Simulation summary

compound & symmetry & case & theory & remark & result \\
\hline
MgHfZrPd & P4mm, tetragonal & - & PBEsol & - & density of states within about 0.4 eV of the Fermi level 0.585 states/eV per atom \\
RuWCo2 & P2/m & 4 + 4 superlattice & PBEsol & - & density of states within about 0.4 eV of the Fermi level 1.034 states/eV per atom; spin polarisation near the Fermi level 3.07 %; largest spin moment on one atom 0.574 μB \\
Li2Cd2Ag & P4/m & 1 + 1 superlattice & MS-PBEl & - & density of states within about 0.4 eV of the Fermi level 0.305 states/eV per atom \\
YScTi$_4$Co$_2$ & Pm, monoclinic & superlattice with a 1 + 1 repeat & MS-PBEl & - & density of states within about 0.4 eV of the Fermi level 1.235 states/eV per atom \\
Ti$_3$Si & Pmmn, orthorhombic & - & PBEsol & doubtful: the average over energy may be far from the value at the Fermi level itself, and can even change the other way & density of states within about 0.4 eV of the Fermi level 0.920 states/eV per atom \\
SnSb & Pmma, orthorhombic & superlattice with a 1 + 1 repeat & PBEsol & - & density of states within about 0.4 eV of the Fermi level 0.469 states/eV per atom \\
Pd$_4$Au & Immm, orthorhombic & - & r²SCAN & - & density of states within about 0.4 eV of the Fermi level 1.452 states/eV per atom \\
NiPtAl4 & P4/mmm & 1 + 1 superlattice & PBEsol & - & density of states within about 0.4 eV of the Fermi level 0.418 states/eV per atom \\